rhombohedral Ca1 La2 O6 Ti1(10-14) surface (R-3, no. 148) | DFT-r2SCAN | IP: 5.72 eV
tetragonal Ge4 O12 Zn2 Zr1 (P4/nbm, no. 125) | DFT-r2SCAN | theoretical density: 5.35 g/cc | energy relative to the most stable decomposition products: 11 meV per atom | cohesive energy E_c: 5.16 eV per atom
orthorhombic Mg1 Ni1 P1 (Pnma, no. 62) | DFT-r2SCAN | E_f: -0.65 eV per atom
PbBiVO5 (C2/m) | r2SCAN+rVV10 | theoretical density: 7.53 g/cc | energy relative to the most stable decomposition products: 19 meV per atom | cohesive energy E_c: 5.07 eV per atom
monoclinic Cs4 Sb1 Te11 Zr6 (Pm, no. 6) | DFT-r2SCAN | E_f: -1.14 eV per atom
tetragonal Ge2 Ni2 Th1 (I4/mmm, no. 139) | r2SCAN+rVV10 | magnetization M: 0.00 μB per atom
hexagonal Al4 La1 Nd1 (P6/mmm, no. 191), H interstitial defect | DFT-r2SCAN (remark: 4f moments left out) | E_bind (single H interstitial): 0.53 eV | V(host + one H atom) − V(host): 5.3 Å³ | total magnetic moment of the cell with one extra H atom relative to the pristine cell: 0.00 μ_B
epsilon-ZrH2 (I4/mmm) | DFT-r2SCAN | magnetization M: 0.00 μB per atom
Ru: the Ru(0001) surface with 1 Cl, 1 O and 2 H added, structure 66ed1b | Our DFT code (PBEsol) | ΔE vs. initial structure: -0.35 eV
monoclinic Ba2 Cs1 F6 Rb1 (P2₁/m, no. 11) | DFT-r2SCAN | volume per atom: 21.5 Å^3/atom
monoclinic I1 In1 O5 (C2/m, no. 12) | HSE06+D3 | theoretical min. direct gap: 3.71 eV | theoretical density: 5.38 g/cc | energy relative to the most stable decomposition products: 213 meV per atom
PbYBiO6 (P312), (0001) surface | G₀W₀@r2SCAN, with the vacuum from r2SCAN | ionization energy (G0W0): 9.51 eV | depth of the G0W0 quasiparticle conduction band edge below the vacuum level: 6.47 eV
rhombohedral Na1 O6 Te1 V1 (R3, no. 146) | r2SCAN+U | volume per atom: 11.3 Å^3/atom
Ga4AsSb3 at −2% strain | VASP (mBJ) | radiative recombination coefficient B: 0.856 10⁻¹⁰ cm³/s | log10 of the direct hole-hole-electron Auger recombination coefficient: -28.73 cm⁶/s | valley offset ΔE from Γ to the lower of X and L: -0.334 eV
RhPb2 (I4/mcm) | DFT-r2SCAN | magnetization M: 0.00 μB per atom
trigonal potassium aluminium molybdate (KAlMo₂O₈) (P-3m1, no. 164) | PBE0 | E_f: -2.29 eV per atom
rhombohedral N2 Nb1 Zr1 (R-3m, no. 166) | DFT-r2SCAN | E_f: -1.54 eV per atom
NiIn2 (Fm-3m), (111) surface | PET-MAD, on a structure that it relaxed and DFT didn't | MLIP adsorption energy E_ads of H at the MLIP-relaxed geometry: -0.35 eV | energy of adsorption of CO from a machine-learning force field (MLFF) at the MLFF-relaxed geometry: -1.49 eV | adsorption energy difference E_ads(H) − E_ads(CO) from MLIP relaxations: 1.14 eV
SiC: 4H-SiC with 1 C, 1 N and 1 O added, and 2 Si removed, structure 439310 | Our DFT code (PBEsol) | ΔE vs. initial structure: -14.91 eV
orthorhombic potassium vanadium trioxide (KVO₃) (Pbcm, no. 57) | DFT-r2SCAN | magnetization M: 0.00 μB per atom
monoclinic Ba1 C1 Cl1 (C2/m, no. 12) | vdW-DF-cx | E_f: -1.36 eV per atom
orthorhombic Br1 Cl1 Cr2 Te2 (Pmm2, no. 25) | r2SCAN+rVV10 | volume per atom: 25.4 Å^3/atom
LaRu2B2 (Fddd) | DFT-r2SCAN | E_f: -0.59 eV per atom
tetragonal Au2 Mg1(103) surface (I4/mmm, no. 139) | DFT-r2SCAN | vacuum work function: 4.39 eV